| formula | symmetry | case | theory | remark | ⁹¹Zr dipolar hyperfine term T (A∥ = a_iso + 2T) [MHz] |
|---|---|---|---|---|---|
| ZrSiO4 | I41/amd | La on Zr's site next to a vacancy of O, charge 0, spin 1/2, about Cs symmetry, nucleus: Zr with 7 O at 2.06 to 2.26 Å, 3.17 Å from the atom with the most spin | HSE06 | this charge is never the stable one; the isotropic part lacks core polarization | -2.76 |
| HfZrO4 | Pc | N on O's site next to Y on Zr's site, polar orthorhombic phase, Hf and Zr in alternate (001) planes, charge +1, spin 1/2, on the O site with 2 Hf and 1 Zr at a mean 2.11 Å, about C1 symmetry, nucleus: Zr with 7 O at 1.99 to 2.26 Å, 2.99 Å from the atom with the most spin | HSE06 | the isotropic part lacks core polarization | -1.36 |
| monoclinic zirconium dioxide | - | vacancy-Sc pair (V_O–Sc_Zr), charge +2, spin 1/2, on the O site with 3 Zr at a mean 2.09 Å, about C1 symmetry, nucleus: Zr with 7 O at 2.04 to 2.28 Å, 4.66 Å from the atom with the most spin | DD-PBE0 on HSE06 geometries | the isotropic part lacks core polarization | -1.26 |